Calculated properties

ceria (CeO2) (Fm-3m), substitutional Li on the Ce site; DD-RSH-CAM (remark: this charge state isn't settled); r_min(Li–O), charge state q = +3: 1.93 Å; Li displacement from the ideal lattice site, charge state +3: 0.79 Å